Task: estimate the r2SCAN meta-GGA result for LuScGe2O7 (space group C2).
Answer: effective mass of electrons 0.45 m0

Task: estimate the HSE06 hybrid DFT result for TiSi4C5 (space group Imm2).
Answer: effective mass of electrons 0.37 m0

Q: What does DFT-LDA give for InGaAl2Sb4 (space group Cm)?
A: The effective mass of electrons is 0.04 m0.

Task: estimate the PBEsol+D3(BJ) result for NaCuS (space group F-43m).
Answer: effective mass of electrons 0.09 m0

Task: estimate the GLLB-SC result for Ca4PTe2Cl (space group I4/mmm) (remark: doubtful).
Answer: effective mass of electrons 0.38 m0

Q: What does DFT (PBEsol) give for HfPd2O6 (space group P-31m)?
A: The effective mass of electrons is 0.55 m0.

Task: estimate the r2SCAN meta-GGA result for SnHfO3 (space group P21/m) (remark: doubtful).
Answer: effective mass of electrons 1.05 m0

Q: What does r2SCAN meta-GGA give for MgSn2S3 (space group I4/mmm)?
A: The effective mass of electrons is 0.35 m0.